Computed values

CoNi4Rh4 (space group I4/mmm) by r²SCAN -> hyperbolic spectral bandwidth Δ(ħω) 0.00 eV, average interband ε₂ between 800 and 2500 nm 67